compound, space group, system, functional, remark, result
cubic Cu2Pd3Te4, Fd-3m, -, r2SCAN+rVV10, -, formation energy -0.17 eV/atom
orthorhombic Ta30Ir7Cu3, Pmmm, -, r2SCAN meta-GGA, -, net magnetic moment 0.00 μB/atom
rhombohedral SrVO3, R-3m, "double counting: following, bands: r2scan, kelvin: 600", r2SCAN+DMFT at 600 K, -, "magnetic ions' share of the states at the poorer edge of the gap by DMFT, taken as 0 if there is no gap or a wide band sets it 0.00 %"
Sc2IrO6, P321, -, r2SCAN meta-GGA, -, calculated least direct gap 0.94 eV
monoclinic TiCO3, P21, -, r2SCAN+U+rVV10, -, volume 11.4 Å³/atom
orthorhombic TaNbS4, Pmma, -, r2SCAN+rVV10, -, bulk modulus 52 GPa
triclinic Mn2CrWO6, P1, -, r2SCAN+U, -, volume 11.2 Å³/atom
orthorhombic Cu4GeSi3O12, Pmm2, -, r2SCAN+U+rVV10, -, volume 11.3 Å³/atom
hexagonal Ba4Mo2TcO12, P63mc, -, r2SCAN+U, -, density 6.38 g/cm³; energy above competing phases 31 meV/atom
triclinic CuZnV2O6, P-1, -, r2SCAN+U, the magnetic order is undecided, largest atomic moment 0.76 μB; magnetisation 0.10 T; lead of parallel spins over the best other order 1 meV per magnetic atom
triclinic NiTeSe5, P1, -, r2SCAN+rVV10, -, formation energy -0.10 eV/atom
ZnGeF4, P21, -, r2SCAN meta-GGA, -, volume 15.3 Å³/atom